DFT results

Within rVV10, C<sub>2</sub>H<sub>9</sub>N<sub>11</sub>O<sub>8</sub> in C2/c, No. 15 (under 1.5 GPa) is found to have a computed lowest direct bandgap of 2.731 eV.